Calculated properties

Calculations on C14H19IN2 (P-1, no. 2) with r²SCAN+rVV10 yield a C–H nearest-neighbor distance of 1.08 Å, a C–N nearest-neighbor distance of 1.34 Å, a distance between nearest carbon atoms of 1.36 Å and a H–I nearest-neighbor distance of 2.85 Å.

Calculations on CrMnGaC (R3m, no. 160) with r2SCAN yield a mean Bader atomic volume of chromium of 9.8 Å³, a mean Bader atomic volume of manganese of 10.0 Å³, a mean Bader atomic volume of gallium of 16.2 Å³ and a mean Bader atomic volume of carbon of 9.6 Å³.